Mo(PF3)6 adsorbed on Si-terminated tetragonal MoSi2(112) precovered with 2.4 Cl per nm², 1.65 nm² cell by rev-vdW-DF2 → longest intra-adsorbate Mo-P bond length 2.37 angstrom, longest intra-adsorbate F-P bond length 1.58 angstrom